Simulation summary

## rhombohedral Ge₃C (R-3m)
GGA-PBEsol results
formation enthalpy: 0.56 eV atom⁻¹

## hexagonal KIrTe₂ (P6₃/mmc)
PBEsol+SOC results
remark: doubtful: it includes the strain energy of another functional's geometry
formation enthalpy: -0.48 eV atom⁻¹

## orthorhombic MgSi₂O₅ (Cmcm)
LDA results
remark: doubtful: it includes the strain energy of another functional's geometry
formation enthalpy: -3.03 eV atom⁻¹

## orthorhombic TiNbWAl₉ (Fmm2)
r²SCAN results
formation enthalpy: -0.38 eV atom⁻¹